Task: estimate the DFT-LDA result for a (11-20)-oriented surface of ordered HgS0.6Se0.4 [R3m, no. 160] (8.5 Å film).
Answer: VBM depth below vacuum 5.56 eV

Q: What does PBE+D4 give for a substitutional silicon atom in a sheet of C (1 in 32)?
A: The computed ε(lowest unoccupied) − ε(highest occupied) is 0.121 eV.

Q: What does HSE06 hybrid DFT give for silver on the lead site in tetragonal PbTiO3 (25% Ag) (remark: doubtful)?
A: The net spin magnetization integrated over the cell is 0.249 μB and the highest spin magnetic moment among all atomic sites is 0.059 μB.

Q: What does PBE+D3(BJ) give for a sheet of ZrSSe [R3m] (2 layers)?
A: The computed direct band gap is 0.906 eV.